Pb3GeSe4 [R-3m], constrained to the Pb3SnSe4 lattice
functional: HSE06
calculated lowest direct band-gap energy E_dir: 0.786 eV